DFT results

Task: estimate the LDA (VWN) result for MgZn5S6 (P3m1, #156).
Answer: calculated band gap 1.87 eV

Q: What does GW (G0W0@PBEsol) give for SrHfO3 (P4mm, #99)?
A: The calculated band gap is 5.57 eV.
When SrHfO3 (cubic perovskite, Pm-3m) is measured, the band gap is 6.1 eV.

Task: estimate the PBEsol result for ordered YSc0.5Ga0.5N2 (R-3m, #166) (-4.5% [1-100] uniaxial strain).
Answer: calculated band gap 0.45 eV

Q: What does PBE give for ordered Sn0.75Si0.25C (P-43m, #215) (chemically ordered, P-42m)?
A: The calculated band gap is 1.60 eV.

Task: estimate the PBEsol+SOC result for SbAlP2 (P-4m2, #115).
Answer: calculated band gap 0.00 eV

Task: estimate the HSE06@PBE result for 4H-SiC.
Answer: calculated band gap 3.19 eV
As measured, it has a band gap of 3.3 eV (4H, approximate).

Task: estimate the r2SCAN result for ordered AuGa0.5Al1.5 (Pmmm, #47).
Answer: calculated band gap 0.00 eV

Q: What does r2SCAN give for BaAl2ZrO6 (P4/mmm, #123)?
A: The calculated band gap is 2.03 eV.

Q: What does HSE06@PBE give for ordered ZnS0.25Se0.5Te0.25 (Pm, #6)?
A: The calculated band gap is 1.50 eV.

Task: estimate the LDA result for ordered CuTa0.5Nb0.5S3 (Pmc2_1, #26).
Answer: calculated band gap 0.29 eV

Task: estimate the rev-vdW-DF2 result for HfZrCN (P2/m, #10) (-1% [001] uniaxial strain).
Answer: calculated band gap 0.00 eV

Task: estimate the revPBE result for Zn2SO4 (P2/c).
Answer: calculated band gap 2.51 eV